First-principles data

At the HSE06 ΔSCF on r2SCAN+rVV10 geometries level, a surface O atom (bonded to H and 2 Hf, and to Hf of the adsorbate; 0.1 Å above the adsorbate-free surface's top heavy atom) beside intact adsorbed HfCl4 on hydroxylated (001) surface of monoclinic HfO$_2$ with 7.6 bridging OH groups per nm² (coverage 0.95 per nm²) (remark: its lab check passed, but had no case like this; partly dissociated, with a bond stretched by over 18%) shows an O 1s core-level binding energy (CLBE, from the surface's pre-adsorption vacuum level, aligned to one measured peak) of 537.30 eV and an E$_B$(O 1s) − E$_B$(substrate O 1s) of 1.99 eV.

At the PBEsol ΔSCF on r2SCAN+rVV10 geometries level, an O atom (in C12H14O3Y; bonded to O and C; one of 2 alike) of the adsorbed product of the step O-Y(MeCp)2* + O3 → O-Y(MeCp)(MeCpO3)* (earlier: Y(MeCp)3 binds at O-H and loses MeCp as MeCpH) on hydroxylated α-cristobalite SiO$_2$(101) (single silanols, 4.9 OH/nm²) (coverage 0.61 per nm²) (remark: its lab check passed, but had no case like this; the product may have lower forms; less sure, as electrons probably drifted into a level that the hole pulls down) shows an O 1s core-level binding energy (CLBE, from the surface's pre-adsorption vacuum level, aligned to one measured peak) of 538.73 eV and an E$_B$(O 1s) − E$_B$(substrate O 1s) of 0.79 eV.